With MS0, we obtain for a (100)-oriented Cd6SSe5 surface in Cmmm (t_film = 8.4 Å) (remark: doubtful: it includes the strain energy of another functional's geometry) a γ_surf of 0.28 J/m². With PET-OMAD-S (machine-learned potential), we obtain for the (110) surface of Pt2Ni3Al5 in P2/m (5.4 Å film) a γ_surf of 1.87 J/m². With PBEsol, we obtain for AgAu9Mg2 in P4/mmm a density of electronic states g(E) within roughly 0.4 eV on either side of the Fermi level of 0.304 states/eV per atom. Calculations on the neutral point defect Vac_{Al} (12-fold site) in Al2PtCo2Mo3 in Pm (32-atom supercell, referenced to the pure elements) with r2SCAN (remark: doubtful) yield a ΔEf of 1.20 eV. With BEEF-vdW, we obtain for Bi4Zr3Hf in Pmmn a density of electronic states g(E) within roughly 0.4 eV on either side of the Fermi level of 0.606 states/eV per atom. With HISS, we obtain for Cd4HgS3Te2 in Cm a computed band gap Eg of 1.30 eV. With HSE06, we obtain for Rh substituting for Cu in MgCu2SiS4 in Pmn21 (1 in 8) a computed E_LUMO − E_HOMO of 2.008 eV, a cell spin magnetic moment of 2 μB and a maximum spin magnetic moment on a single atom of 1.347 μB. With r2SCAN-L, we obtain for a sheet of IrNiSe4 in C2/m (2 layers) a work function φ of 5.36 eV. With HSE06, we obtain for a (010)-oriented Zn3CdS2Se2 surface in Cm (t_film = 4.0 Å) a γ_surf of 0.29 J/m². With HSE06, we obtain for Ag substituting for Mg (site 1 of 4) in Mg9In2Sn in P4/mmm (1 in 36) a substitutional energy of 0.04 eV. Calculations on Hf4NiSn in P4/mcc with rev-vdW-DF2 yield a density of electronic states g(E) within roughly 0.4 eV on either side of the Fermi level of 1.076 states/eV per atom. With HSE03, we obtain for a thin film exposing the (100) face of Y2Ge3N4O3 (with a thickness of about 8 Å, orientation given in the ordered crystal's own axes) a computed band gap Eg of 1.67 eV. With r2SCAN, we obtain for a neutral Sn vacancy in Zr4GaSnN2 in P-6m2 (32-atom cell) a density of electronic states g(E) within roughly 0.4 eV on either side of the Fermi level of 0.434 states/eV per atom. Calculations on Ta2WV3C6 in C2/m with HSEsol yield a density of electronic states g(E) within roughly 0.4 eV on either side of the Fermi level of 0.356 states/eV per atom. Calculations on Hf substituting for Nb in wolframite-type ScNbO4 in P2/c (1 in 4) with r2SCAN+rVV10 yield a cell spin magnetic moment of 1 μB and a maximum spin magnetic moment on a single atom of 0.138 μB. Calculations on the point defect Si_{Al} in Al3AgTi2 in R-3m (1 of 12 replaced) with r2SCAN yield a cell length a of 5.197 Å, a c of 12.35 Å, an average distance from the impurity site to the 6 nearest atoms of 2.570 Å and a volume change per atom of -1.182 %.